Computed values

Formula; Symmetry; System; Theory; Remark; Result
tantalum diboride (TaB2); P6/mmm, #191; migration of the Li interstitial; r2SCAN; -; "Bader charge on Li at the saddle point 0.74 e; Li magnetic moment at the saddle point 0 μB; relaxation volume at the saddle point 11.6 Å^3; shortest Li–B separation in the transition-state geometry 1.74 Å; shortest Li–Ta separation in the transition-state geometry 2.09 Å"
molybdenum mononitride (MoN); Pnma, #62; Li diffusion by exchange with a vacancy, on the Mo site, paired with a V_Mo, axes b < c < a; r2SCAN; a structure wasn't relaxed in its final electronic state; "Bader charge of Li in the lowest-energy configuration 0.88 e; μ(Li) in the lowest-energy state 0 μB; relaxation volume in the lowest-energy state -7.1 Å^3; shortest Li–N interatomic distance in the most stable configuration 2.12 Å; shortest Li–Mo interatomic distance in the most stable configuration 2.74 Å"
baddeleyite-type hafnium oxide; -; Zr_Hf–Li_i complex, charge +1, atom: Li with 5 O at 1.81 to 2.17 Å and 3 Hf at 2.43 to 2.84 Å, part of the defect; r2SCAN; -; Li Bader charge q (ground state) 0.83 e
B1 magnesium oxide; -; Li_Mg–Sc_Mg complex, charge 0, atom: Li with 6 O at 2.09 to 2.24 Å, part of the defect; r2SCAN; -; Li Bader charge q (ground state) 0.86 e
interstitially incorporated Li in amorphous TiB2; -; largest interstitial voids as initial sites, relaxed, arithmetic mean over sites; r2SCAN; a learned potential made the glass; "Bader charge of Li at the saddle point of the lowest-barrier hop 0.81 e; volume enclosed by the zero-flux surfaces around Li at the lowest-barrier hop's saddle point 2.9 Å^3; magnetic moment on Li at the transition state for the lowest-energy-barrier hop 0 μB; minimum Li–neighbour separation at the saddle point of the most facile hop 2.00 Å"
N3 Nb4; I4/mmm, #139; point defect Li_Nb, most favorable crystallographically distinct site; r2SCAN; -; "QTAIM atomic charge q(Li) 0.88 e; atomic magnetic moment of lithium 0 μB; defect relaxation volume -2.8 Å^3; shortest Li-N interatomic distance 2.15 Å"
wurtzite AlN; P63mc; Li on Al's site next to Sc on Al's site, charge -2, atom: Li with 4 N at 2.00 to 2.06 Å, part of the defect; r2SCAN; -; Li Bader charge q (ground state) 0.83 e